Computed values

| compound | case | functional | IAO charge on Hf [e] | intrinsic atomic orbital charge on the maltolate ligand [e] | mean IAO fragment charge per hydroxido ligand [e] | IAO charge on the most positive H [e] |
|---|---|---|---|---|---|---|
| [Hf(C6H5O3)(OH)5]²⁻ anion in water | octahedral, singlet, ligand bound by 1 phenolic O; ligand, in any protonation state: maltolate | ωB97M-V/SMD//B3LYP-D4 with no outer waters | 1.62 | -0.64 | -0.60 | 0.378 |